LAK on r²SCAN geometries predicts that a Ga atom (neighbours O at 1.83, 1.90, 2.12 and 2.23 Å; H at 1.58 Å; nearest metal Ga at 2.86 Å; 1.58 Å from the defect) at an O vacancy holding one H (charge +1; as H on metal; the missing O was bonded to 3 Ga; nearest metals Ga at 2.0 Å, Ga at 2.1 Å, Ga at 2.2 Å, In at 3.5 Å and In at 3.7 Å) in amorphous In-Ga oxide (In:Ga = 1:5) (remark: such values missed their lab check; a learned potential made the glass) has a ⁷¹Ga quadrupolar coupling constant C_Q of 31.4 MHz and an electric-field-gradient (EFG) asymmetry η of 0.23.
r2SCAN predicts that a Ga atom (bonded to 4 O; 3.99 Å from the defect) at an O vacancy holding one H (charge +1; as H on metal; the missing O was bonded to 3 Ga; nearest metals Ga at 1.6 Å, Ga at 1.9 Å, Ga at 3.0 Å, Ga at 3.2 Å and Ga at 3.6 Å) in amorphous Ga-Zn-O with Ga:Zn = 5:1 (remark: such values missed their lab check; a learned potential made the glass; includes a lasting rearrangement of the glass) has a ⁷¹Ga quadrupolar coupling constant C_Q of 18.1 MHz and an electric-field-gradient (EFG) asymmetry η of 0.60.
r²SCAN with semicore states predicts that a Ga atom (bonded to 4 O at 1.80 to 1.85 Å) in amorphous Ga-Zn-O with Ga:Zn = 2:1 (pristine, quenched model 3) (remark: such values missed their lab check; a learned potential made the glass) has a ⁷¹Ga quadrupolar coupling constant C_Q of 11.5 MHz.